DFT results

[HSE06] monoclinic SrNdAlGeO6 [P2_1/m] (remark: 4f levels left out): calculated energy band gap = 5.42 eV
[HSE06] tetragonal Ac4Ti3O12 [I4/mmm]: calculated energy band gap = 2.36 eV
[r2SCAN+rVV10] rhombohedral Ba3As2Se6 [R3c]: calculated energy band gap = 2.17 eV
[HSE06] tetragonal NaOH [P4/nmm]: calculated energy band gap = 5.33 eV
[HSE06] rhombohedral La6MoO12 [R-3]: calculated energy band gap = 3.72 eV
[r2SCAN] tetragonal Sc4Co3Cd3 [P4/mmm]: calculated energy band gap = 0.00 eV
[HSE06] hexagonal AlF3 [P6/mmm]: calculated energy band gap = 10.13 eV [experiment: AlF3 (R-3c): band gap = 11.0 eV (approximate value)]
[HSE06] trigonal Li15CuAl16O32 [P3m1]: calculated energy band gap = 5.42 eV
[HSE06] Ba2Sr3Ca(BO3)4 [P2/m]: calculated energy band gap = 5.35 eV
[PBEsol] tetragonal Sr3MgOs2Si3 [P4/nmm]: calculated energy band gap = 0.00 eV
[HSE06] orthorhombic ZnRh4O8 [Imm2]: calculated energy band gap = 0.53 eV
[r2SCAN] La3In2Al3O12 [Ia-3d]: calculated energy band gap = 4.20 eV
[evGW0] K2PtC2 [P-3m1]: calculated energy band gap = 2.16 eV
[r2SCAN] orthorhombic TaAsO4 [Pmna]: calculated energy band gap = 2.89 eV
[DD-RSH-CAM with spin-orbit coupling] rhombohedral Mg2SeS [R-3m]: calculated energy band gap = 3.28 eV
[HSE06] tetragonal RbCeSnSe4 [P4/nbm]: calculated energy band gap = 2.07 eV